Calculated properties

monoclinic HfO2 (P21/c), Y on Hf's site next to interstitial Cu, charge +1, spin 1/2, about C1 symmetry, nucleus: Hf with 7 O at 2.05 to 2.23 Å and 1 Cu at 2.55 Å, 2.55 Å from the atom with the most spin / DD-PBE0 on HSE06 geometries (remark: hardly checked against measurements for such a metal; the isotropic part lacks core polarization) / isotropic hyperfine coupling constant of ¹⁷⁷Hf -5.66 MHz / axial part (A∥ − A_iso)/2 of the ¹⁷⁷Hf hyperfine tensor -0.30 MHz